monoclinic AuCu3Pd(0 0 1) surface (C2/c, No. 15), thickness t = 6.5 Å / EAM (force field) / γ_surf 1.40 J/m^2